Simulation summary

Q: What does DFT-r2SCAN give for the (001) surface of YPd2Si2 (I4/mmm) (ending in Y over Si)?
A: The vacuum work function is 2.89 eV.